Simulation summary

Task: estimate the r2SCAN+rVV10 result for C10H14CuIS2 (C2/m).
Answer: exfoliation energy 9.3 meV/Å^2, layer exfoliation energy (ΔE_exf) 15 meV atom⁻¹ and interlayer binding energy without relaxation of the isolated layer 11.7 meV/Å^2